DFT results

Compound	Symmetry	Case	Functional	Remark	Result
CaIr<sub>6</sub>Ga<sub>12</sub>	R-3m, #166	-	r2SCAN meta-GGA	-	field gradient Vzz (Ir) 10.0 ×10²¹ V/m²; field gradient's asymmetry (Ir) 0.95
zircon-type ErPO<sub>4</sub>	-	N<sub>O</sub> center, in the growth regime where the defect forms most readily	r2SCAN with HSE06 band edges	-	formation energy with Fermi level in mid gap 1.23 eV
Cu<sub>3</sub>Ga<sub>3</sub>Te<sub>4</sub>Se<sub>2</sub>	C2, #5	neutral V<sub>Ga</sub> center, Wyckoff 4c, x = 0.12, y = 1.0, z = 0.86, gallium-rich	r2SCAN+rVV10	-	unrelaxed formation energy 2.46 eV
TcP<sub>3</sub>	Pnma, #62	valence-band holes	HSE06 + spin-orbit coupling	-	highest power factor over relaxation time (with a coefficient of at least 100 microvolt per K, 300 K) 7.0 ×10¹⁰ W/(m K² s)
Rb<sub>8</sub>Br<sub>4</sub>Cl<sub>3</sub>	C2/m, #12	-	r2SCAN+rVV10 shifted to the HSE06 gap	-	refractive index at long wavelengths 1.81; electronic permittivity 3.26; refractive index at 589 nm 1.39; birefringence at long wavelengths 0.052; birefringence at 589 nm 0.249; onset of direct absorption at 1 per μm 0.89 eV
Ca<sub>2</sub>CoSi	R3m, #160	-	r2SCAN + spin-orbit coupling	-	orbital moments (spins along b, Co) 0.060 μB; orbital moments (spins along [0.74 0.37 1], Co) 0.049 μB
Li<sub>4</sub>WO<sub>5</sub>	P-1, #2	Nb<sub>W</sub> center, in the growth regime where the defect forms most readily	r2SCAN with HSE06 band edges	-	formation energy with Fermi level at valence band top (charge 0) 1.23 eV; formation energy with Fermi level at valence band top (charge -1) 2.72 eV
RbBiHgI<sub>6</sub>	P312, #149	-	r2SCAN+rVV10	-	field gradient Vzz (Hg) -1.12 ×10²¹ V/m²; field gradient's asymmetry (Hg) 0.00; quadrupole coupling size (Hg) 10.5 MHz; highest NQR line (Hg) 5.25 MHz
RuAuAl2	Cmmm	197Au Mössbauer spectrum	r2SCAN meta-GGA	-	quadrupole splitting (Au) -2.62 mm/s; field gradient Vzz (Au) -21.9 ×10²¹ V/m²; field gradient's asymmetry (Au) 0.90
MoTe<sub>2</sub>	P-6m2, #187	-	r2SCAN + spin-orbit coupling	The undoped crystal's own electrons and holes change the coefficient by 10 μV/K or more up to 10¹⁹ per cm³ at 900 K, and the second set's often at heavier doping and lower temperature too. Those values hang on the gap, and on giving electrons and holes the same relaxation time. r2SCAN usually makes a gap too narrow. HSE06 gives these bands a gap of 1.17 eV	undoped conductivity over relaxation time (c, 600 K) 0.00069 ×10¹⁸ per Ω m s; undoped conductivity over relaxation time (c, 900 K) 0.022 ×10¹⁸ per Ω m s
Sc<sub>3</sub>MgN	Pm, #6	-	r2SCAN meta-GGA	-	mean Bader basin volume (Mg) 23.9 Å³; mean Bader basin volume (N) 15.2 Å³
MnCr2VO8	Cmmm	-	r2SCAN meta-GGA	-	Curie Weiss temperature 74 K; magnon bandwidth 541 meV; spin wave stiffness 550 meV Å²; exchange stiffness 3.8 pJ/m